amorphous SiO2 of low density, one Kr atom, at one cell's bottleneck, in a ring of 8 Si and 8 O atoms, centred 2.72 Å from the nearest atom of the undisturbed glass, closest contact Kr to O 2.95 Å; PBE0-D3(BJ) on r2SCAN+rVV10 geometries (remark: not checked against measurements; the glass is a bond-switching model); permeation energy barrier ΔE_perm (top of the easiest pathway through the glass, with the free gas as zero) 0.14 eV; activation energy for diffusion, from the most stable site to the top of the easiest path through the glass 0.47 eV